Calculations on Co2 Hf2 Sc1 in P4/mbm, tetragonal with r²SCAN yield a nearest neighbours (Hf–Co) of 2.68 Å and a nearest neighbours (Sc–Co) of 2.86 Å.